[r²SCAN] Fe7Co (I4/mmm): volume = 11.6 A^3/atom
[r²SCAN] BaNpTcO6 (P312): volume = 16.4 A^3/atom
[r²SCAN] thallium indium rhenium oxide (TlInRe2O8) (P-3m1, #164): volume = 22.6 A^3/atom
[r²SCAN+rVV10] Er(NO3)3 (P21/c, #14): volume = 11.9 A^3/atom
[r²SCAN] ScPd3Al2 intermetallic (P4/mmm, #123): volume = 15.3 A^3/atom
[r²SCAN+rVV10] cesium potassium tin antimonide (Cs2KSnSb2) (Ibam, #72): volume = 42.6 A^3/atom
[r²SCAN] yttrium rhodium selenide (Y7Rh2Se2) (Imm2, #44): volume = 25.1 A^3/atom
[r²SCAN] Mg3RhAu2 intermetallic (P4/mmm, #123): volume = 16.5 A^3/atom